Computed values

| Crystal | System | Method | Remark | Permeation barrier (highest point on the lowest-barrier path through the glass, relative to the free gas) [eV] | E_a for diffusion (highest transition state on the easiest route through the glass vs. the most stable site) [eV] |
|---|---|---|---|---|---|
| regular-density glassy SiO2 (structure created by bond switching) | one CO molecule, single-cell bottleneck in a ring containing 8 silicon and 8 oxygen atoms, center-to-nearest-atom distance 2.41 Å in the pristine glass, closest approach 2.49 Å between C and O | rev-vdW-DF2 on r2SCAN+rVV10 geometries | not checked against measurements; the glass is a bond-switching model | 0.76 | 0.99 |